DFT results

Calculations on an isolated Pd adatom on the bare ZrN(100) surface with r2SCAN+rVV10 (remark: the program warned about an electronic state) yield a shortest adatom–N bond length at the global-minimum site of 2.07 Å, a h_ad at the global-minimum site (zero at the clean surface's outermost atom) of 1.86 Å, a QTAIM (Bader) charge at the minimum-energy site of -0.68 e and a Hirshfeld spin moment (absolute value) of the adsorbed atom at its global-minimum adsorption site of 0.60 Bohr magnetons.
Calculations on a single Au adatom on monolayer h-BN under 1.5% of biaxial tension with r2SCAN+rVV10 yield a shortest adatom–N bond length at the global-minimum site of 2.39 Å, a h_ad at the global-minimum site (zero at the clean surface's outermost atom) of 2.42 Å, a QTAIM (Bader) charge at the minimum-energy site of -0.11 e and a Hirshfeld spin moment (absolute value) of the adsorbed atom at its global-minimum adsorption site of 0.81 Bohr magnetons.